Crystal	Space group	System	Functional	Remark	Result
MgCu2SnSe4	Pmn21	(110) surface, 10.6 Å film	r2SCAN+rVV10	-	specific surface energy 0.4 J/m²
CrIn₂S₄	Imma	-	BEEF-vdW	-	D(E) averaged from about 0.4 eV below to about 0.4 eV above EF 0.302 states/eV per atom; spin polarization near the Fermi level -1.17 %; largest local magnetic moment (spin contribution) 3.005 μB
Y3PtAl3Ge2	P-62m	neutral Al-on-Ge antisite, 27-atom cell, from the pure elements	r2SCAN+rVV10	-	defect formation enthalpy ΔHf 0.8 eV
(001)-oriented CrNi₄ surface	I4/m	5.2-Å-thick slab	GGA-PBEsol	-	specific surface energy 2.9 J/m²
InGaAlB₂Sb₅	Cm	-	PET-MAD-S 1.6 (machine-learned potential)	-	arithmetic mean of the Voigt and Reuss shear moduli 38.44 GPa; E_VRH 95.83 GPa; frequency of the highest optical mode at Γ in the computed cell 524.5 cm^-1; enthalpy of mixing ΔH_mix from the Cm end members InGaAl₃Sb₅ and InGaB₃Sb₅ 48.24 meV per atom; ν (Hill average) 0.247; empirically estimated Vickers hardness 5.804 GPa
SnGe2Si3N8	Imm2	C substituting for N (next to 2 Ge and 2 Si), 1 in 16	MS2	doubtful: it includes the strain energy of another functional's geometry	substitution energy E_sub 3.3 eV
YbAl3	Pm-3m	(111) surface, 9.7 Å film	r2SCAN+D3(BJ)+SOC	-	D(E) averaged from about 0.2 eV below to about 0.2 eV above EF 1.943 states/eV per atom
(010)-oriented InGaNAs surface	Cm	7.4-Å-thick slab	HSE	-	computed energy gap 0.6 eV
(100)-oriented Zr₂Co₂Sn surface	P4/mbm	3.5-Å-thick slab	HSEsol	-	D(E) averaged from about 0.2 eV below to about 0.2 eV above EF 0.569 states/eV per atom
(001)-oriented Mg₄VO₅ surface	I4/m	4.2-Å-thick slab	PBEsol+SOC	not the ground state	largest local magnetic moment (spin contribution) 2.518 μB; largest single-atom μ_orb (magnitude) 0.031 μB
(010)-oriented Ga₂Si₂O₇ surface	P2₁/c	4.7-Å-thick slab	r2SCAN+D3(BJ)	-	specific surface energy 1.2 J/m²
Zr₂NiAsP	P6₃/mmc	neutral Ni-on-Zr antisite defect, 30 atoms/cell	MVS	-	D(E) averaged from about 0.4 eV below to about 0.4 eV above EF 0.380 states/eV per atom
(010)-oriented ordered Hg₀.₄Zn₀.₆Se₀.₈Te₀.₂ surface	R3m	6.3-Å-thick slab	HSE03	-	computed energy gap 1.8 eV
CaLaAgSi₃	Fmmm	Ga dopant on a Si site (site 1 of 2), 1/12 substitution	r2SCAN+SOC	doubtful: it includes the strain energy of another functional's geometry	substitution energy E_sub 0.0 eV
ScPd₂Zn₃	P6/mmm	-	LDA	-	D(E) averaged from about 0.4 eV below to about 0.4 eV above EF 0.559 states/eV per atom
Nb₆Mn₅Ru	Immm	neutral vacant Nb site (next to 7 Mn, 6 Nb and 1 Ru), 24 atoms/cell	HSEsol	-	D(E) averaged from about 0.4 eV below to about 0.4 eV above EF 0.321 states/eV per atom